r2SCAN+rVV10 predicts that a Fe atom (in C4FeO4; bonded to 4 C, and to 3 Cu of the surface) of reacted Fe(CO)5 (split into C4FeO4 (on Cu) and CO (on Cu)) on pristine Cu(111) (coverage = 1.14/nm2) (remark: other products may be lower) has a shortest Fe–C bond length of 1.76 Å, a largest bond length d(Fe–C) of 1.82 Å, a min. Fe-Cu bond length (to surface) of 2.49 Å, a maximum bond length r_max(Fe–Cu_surf) of 2.64 Å and a height along the surface normal, measured from the adsorbate-free slab's topmost heavy atom of 2.1 Å.